Computed values

Formula; Symmetry; Case; Theory; Remark; Result
CaFe5O7(001) slab; Cmcm; top layer O, then Fe, from the bulk band edges; r²SCAN+U; -; ionization potential 5.05 eV
Ga2TeS2; Cc; antisite sulfur on the gallium sublattice, Wyck. 4a, frac. coords. 0 0.07 0, most defect-favoring growth limit; r²SCAN+rVV10 with HSE06 band edges; -; formation energy with Fermi level at valence band top (charge -3) 7.80 eV
MoC0.733P0.267; P-6m2; random solid solution; DFT (r2SCAN); -; formation energy -0.16 eV per atom
Mo0.733Mn0.267B; Cmcm; random solid solution; DFT (r2SCAN); -; formation energy -0.47 eV per atom
wurtzite AlN; P63mc; Mg on Al's site next to Zn on Al's site; DFT (r2SCAN); -; "transition level above valence band (+1/0) -0.17 eV; transition level above valence band (0/-1) 0.32 eV; transition level above valence band (-1/-2) 1.34 eV"
tetragonal bismuth(III) oxychloride; -; carbon substitutional on oxygen, in the growth regime where the defect forms most readily; r²SCAN+rVV10 with HSE06 band edges; further charges may be stable; formation energy with Fermi level at valence band top (charge -2) 8.85 eV
Ga2SbSe4; P4/nnc; bromine substitutional on selenium; hybrid DFT (HSE06); -; "transition level above valence band (+1/-3) 1.78 eV; transition level below conduction band (+1/-3) 0.70 eV"
β′-AuZn(100) slab; -; top layer half a plane of Zn, then Au; DFT (r2SCAN); -; outer atoms move out from slab middle (Zn) -0.37 Å
Ba3NbAsO8; R-3m; random solid solution; hybrid DFT (HSE06); -; calculated band gap with spin-orbit coupling 6.28 eV
wurtzite-derived Mg2SbN3; Cmc21; V on Mg's site; r²SCAN with HSE06 band edges; further charges may be stable; emission width at 300 K (hole capture at charge +1) 0.49 eV
monoclinic hafnium(IV) oxide; -; calcium substitutional on hafnium next to interstitial hydrogen; hybrid DFT (HSE06); "the host may rearrange around Ca_Hf–H_i(+1); the host may rearrange around Ca_Hf(0)"; binding energy (positive if they attract) (Ca_Hf(0) + H_i(+1) → Ca_Hf–H_i(+1)) 0.24 eV
diamond-cubic Ge; Fd-3m; As on Ge's site next to B on Ge's site; hybrid DFT (HSE06); -; binding energy (positive if they attract) (As_Ge(+1) + B_Ge(-1) → As_Ge–B_Ge(0)) 0.23 eV
Ni0.625Mg0.375TiO3; R-3; random solid solution; r²SCAN+U; -; volume 10.2 Å³ per atom
V2Se9; C2/c; neutral V vacancy, V-rich; r²SCAN+rVV10; -; "unrelaxed formation energy 5.14 eV; change of net moment 1 μB"
Pu2Pt2In(110) slab; P4/mbm; top layer half a plane of In, then Pu; DFT (r2SCAN); -; work function 3.74 eV
Na2ZnGe2S6(001) slab; Cc; top layer half a plane of Ge, then Na and, on the other side, top layer half a plane of Ge, then S; DFT (r2SCAN); -; "mean surface energy 0.54 J/m²; mean tensile surface stress averaged over directions 0.2 N/m"
Bi3AsS6; P21/m; -; hybrid DFT (HSE06); -; calculated layer band gap 1.70 eV
BaLaMgRuO6(100) slab; I-4; top layer half a plane of O, then half a plane of O and BaLaMgRuO2; DFT (r2SCAN); -; moment within spheres of topmost atoms (Ru) 1.34 μB
RbGaCr2O8; C2/m; rubidium monovacancy; r²SCAN with HSE06 band edges; -; emission width at 300 K (electron capture at charge 0) 0.62 eV
SrAs; P-62m; arsenic monovacancy, Wyckoff position 4h (1/3, 2/3, 0.21), at the chemical potential limit that most favours the defect; r²SCAN+rVV10 with HSE06 band edges; further charges may be stable; formation energy with Fermi level in mid gap 0.72 eV
MgZnTe2(102) slab; I-42d; top layer Te, then Mg2Zn2Te2, from the bulk band edges; hybrid DFT (HSE06); -; ionization potential 5.99 eV
Ca4Mn2O7(201) slab; Cmce; top layer CaO, then 2 O, Ca, Mn and O, from the bulk band edges; r²SCAN+U; -; electron affinity 1.29 eV
CaCuAs; P6_3/mmc; antisite calcium on the copper sublattice; r²SCAN with HSE06 band edges; -; "transition level above valence band (+1/0) 0.49 eV; transition level below conduction band (+1/0) 0.02 eV"
huntite-type terbium ferroborate(11-23) slab; -; top layer O, then 2 O, from the bulk band edges; hybrid DFT (HSE06); 4f levels left out; ionization potential 7.78 eV
ScPd2Sn0.75Al0.25; Fm-3m; random alloy; DFT (r2SCAN); -; "mean nearest neighbour distances (Pd–Sn) 2.85 Å; mean nearest neighbour distances (Pd–Al) 2.70 Å"
TmAgSi(0001) slab; P-62m; top layer Ag3Si2, then Tm3Si; DFT (r2SCAN); -; work function 4.80 eV
La3MnFeS7(10-10) slab; P6_3; top layer S, then S and La; DFT (r2SCAN); -; outer atoms move out from slab middle (S) -0.17 Å
CaBiS2F(112) slab; P4/nmm; top layer CaS, then Bi; r²SCAN+rVV10; -; surface energy 0.57 J/m²
H-type La2Si2O7; P-1; neutral Si vacancy, site 2i at 0.23 0.4 0.61, Si-rich; DFT (r2SCAN); -; formation energy 11.59 eV
ilmenite magnesium metastannate; -; nitrogen substitutional on oxygen; hybrid DFT (HSE06); -; "transition level above valence band (+3/+2) 1.39 eV; transition level below conduction band (+3/+2) 3.12 eV; transition level above valence band (0/-1) 2.77 eV; transition level below conduction band (0/-1) 1.75 eV"
tellurium(IV) fluoride(102) slab; P2_12_12_1; top layer F, then half a plane of F, TeF3 (out of Te2F3), F, F, Te2F2 (out of Te2F3), F, half a plane of F and F and, on the other side, top layer half a plane of F, then F (out of Te2F3), Te (out of Te2F3), F, half a plane of F and F; r²SCAN+rVV10; -; "mean surface energy 0.25 J/m²; mean tensile surface stress averaged over directions 0.1 N/m"
Al4SnO7; Pmn2_1; antimony substitutional on tin; r²SCAN with HSE06 band edges; further charges may be stable; "transition level above valence band (+1/0) 3.09 eV; transition level below conduction band (+1/0) 1.58 eV; transition level above valence band (0/-1) 3.75 eV; transition level below conduction band (0/-1) 0.92 eV"